Simulation summary

* gas-phase dissociative ionization e⁻ + GeCl3(OSiMe3) → GeCl3 + OSiMe3⁺ (rearranged) + 2 e⁻: ωB97M-V//ωB97X-D3(BJ) (remark: not checked against measurements) minimum energy thermochemically required for the reaction at 0 K 10.34 eV
* the gas-phase dissociative ionization e⁻ + SiEt3 → SiEt2 + C2H5⁺ + 2 e⁻: B2GP-PLYP-D3(BJ)//ωB97X-D3(BJ) (remark: not checked against measurements) minimum energy thermochemically required for the reaction at 0 K 10.61 eV